When neutral antisite indium on the zirconium sublattice in ZrInAl2 (I-4m2, #119) (36 atoms/cell) is calculated with r²SCAN, the mean outward relaxation of the nearest neighbours around the defect is 0.044 Å and the displacement d_max of the most displaced host atom is 0.067 Å. When a neutral sulfur vacancy (next to 1 Cu, 2 Sc and 1 Sn) in ScCuSnS3 (Cmc21, #36) (36 atoms/cell) is calculated with r²SCAN, the mean outward relaxation of the nearest neighbours around the defect is -0.392 Å and the displacement d_max of the most displaced host atom is 1.152 Å. When a neutral silicon vacancy (site 6 of 6) in SnSi6 (C2/m, #12) (42 atoms/cell) is calculated with r²SCAN, the mean outward relaxation of the nearest neighbours around the defect is -0.343 Å and the displacement d_max of the most displaced host atom is 0.469 Å. When a neutral tellurium vacancy in wurtzite CdTe (36 atoms/cell) is calculated with r²SCAN, the mean outward relaxation of the nearest neighbours around the defect is -0.141 Å and the displacement d_max of the most displaced host atom is 0.947 Å. We ran r²SCAN on a neutral Ge vacancy (site 3 of 3) in Sn2Ge3Si7 (Pm) (24-atom cell) and found that its mean outward relaxation of the nearest neighbours around the defect is -0.435 Å and its displacement d_max of the most displaced host atom is 1.485 Å. When neutral antisite gold on the gallium sublattice (site 1 of 2) in V12AuGa3 (Pmmm, #47) (32 atoms/cell) is calculated with r²SCAN, the mean outward relaxation of the nearest neighbours around the defect is 0.059 Å and the displacement d_max of the most displaced host atom is 0.079 Å. When neutral antisite scandium on the bromine sublattice in Fr2ScTlBr6 (Fm-3m, #225) (30 atoms/cell) is calculated with r²SCAN, the mean outward relaxation of the nearest neighbours around the defect is 0.425 Å and the displacement d_max of the most displaced host atom is 0.677 Å. When a neutral Sb vacancy in Sr2PtNSb (P4/mmm) (30-atom cell) is calculated with r²SCAN, the mean outward relaxation of the nearest neighbours around the defect is 0.037 Å and the displacement d_max of the most displaced host atom is 0.163 Å. We ran r²SCAN on a neutral sulfur vacancy (site 1 of 2) in SnSSe (R3m, #160) (24 atoms/cell) and found that its mean outward relaxation of the nearest neighbours around the defect is 0.071 Å and its displacement d_max of the most displaced host atom is 0.575 Å. We ran r²SCAN on a neutral O vacancy (site 2 of 4) in ScCu4Ga3O8 (P2/m) (32-atom cell) and found that its mean outward relaxation of the nearest neighbours around the defect is -0.116 Å and its displacement d_max of the most displaced host atom is 0.657 Å. We ran HSE06 on a neutral arsenic vacancy in Al4P3As (Pmm2, #25) (32 atoms/cell) and found that its mean outward relaxation of the nearest neighbours around the defect is -0.228 Å and its displacement d_max of the most displaced host atom is 0.453 Å. We ran r²SCAN on a neutral La-on-Pd antisite in La2Pd6BSn (C2/m) (30-atom cell) and found that its mean outward relaxation of the nearest neighbours around the defect is -0.002 Å and its displacement d_max of the most displaced host atom is 0.989 Å. When neutral antisite zirconium on the rhodium sublattice in MgZrRuRh (P4mm, #99) (32 atoms/cell) is calculated with r²SCAN, the mean outward relaxation of the nearest neighbours around the defect is 0.039 Å and the displacement d_max of the most displaced host atom is 0.270 Å. When a neutral N vacancy (3-fold site) in SrHf3N4 (P63/mmc) (48-atom cell) is calculated with r²SCAN, the mean outward relaxation of the nearest neighbours around the defect is 0.099 Å and the displacement d_max of the most displaced host atom is 0.100 Å. When neutral antisite silicon on the palladium sublattice (5-fold site) in La2Pd3AlSi4 (P-4m2, #115) (30 atoms/cell) is calculated with r²SCAN, the mean outward relaxation of the nearest neighbours around the defect is -0.007 Å and the displacement d_max of the most displaced host atom is 0.146 Å. When a neutral Cu vacancy in Ag3CuI4 (I-42m) (32-atom cell) is calculated with r²SCAN, the mean outward relaxation of the nearest neighbours around the defect is -0.022 Å and the displacement d_max of the most displaced host atom is 0.161 Å.